According to HSE06, CuAu2Pd5 [#139] has a volume of 15.3 Å³/atom.
According to GGA-PBEsol, CuAu6 [#123] has an average DOS within approximately ±0.2 eV of the Fermi level of 0.283 states/eV per atom.
At the rVV10 level, ordered ZrS0.5Se0.5Te [#156] (-2% (0001) biaxial strain) (remark: without LO-TO splitting) shows a maximum zone-center phonon frequency (no LO-TO splitting) of 290 cm-1.
According to r²SCAN, Pt2Mo-type Ni2Mo (remark: without LO-TO splitting) has a maximum zone-center phonon frequency (no LO-TO splitting) of 258 cm-1.
At the DD-r²SCANH level, ordered Hf0.5Zr0.5O2 [#31] (uniaxial strain ε = +3% along [100]) shows a calculated Eg (direct) of 5.479 eV.
At the r²SCAN level, rocksalt zinc oxide [#225] (+1.5% (110) biaxial strain, out-of-plane dimension fixed) shows a ⟨dNN⟩ of 2.155 angstrom, a shortest O nearest-neighbour distance of 2.155 angstrom and a longest O bond length in the first coordination shell of 2.171 angstrom.
According to GGA-PBEsol, Be2Zn2TeS3 [Cm] has an εs of 9.2.
According to HSE06, ordered MoAs0.5P0.5 [#44] has an average DOS within approximately ±0.2 eV of the Fermi level of 0.458 states/eV per atom and a mean Fermi velocity ⟨vF⟩ of 4.747 10⁵ m/s.